crystal & symmetry & theory & unscreened plasma frequency [eV] & Fermi velocity vF (rms) [×10⁵ m/s] & ρλ [×10⁻¹⁶ Ω m²] & min. plasma freq. [eV] & largest principal plasma frequency [eV] & product of bulk resistivity and mean free path (ρ0λ) along the optimal axis [×10⁻¹⁶ Ω m²] \\
\hline
CaRh3GaSi & P-6m2, hexagonal & DFT-r2SCAN & 5.48 & 6.71 & 12.0 & 2.89 & 8.56 & 5.24 \\
K2Ag2Au & Immm, orthorhombic & DFT-r2SCAN & 4.04 & 8.71 & 27.0 & 2.87 & 4.69 & 22.4 \\
Ca3La2Rh2 & C2/m, monoclinic & DFT-r2SCAN & 2.13 & 3.42 & 39.2 & 1.95 & 2.34 & 32.0 \\
TiIrAl & P-62m, hexagonal & DFT-r2SCAN & 1.34 & 2.47 & 72.1 & 1.04 & 1.46 & 62.5 \\